First-principles data

| Crystal | Case | Method | Remark | Adsorption energy for molecular (undissociated) adsorption, negative if favorable [eV] |
|---|---|---|---|---|
| a-SiO2 with a surface OH coverage of 4.1 per nm² | SiHCl3 adsorbed, lateral cell area: 1.45 nm² | HSE06-D3(BJ)//r²SCAN+rVV10 | not checked against measurements; one patch of a glass that a learned potential made; the slab has a lower form | -0.78 |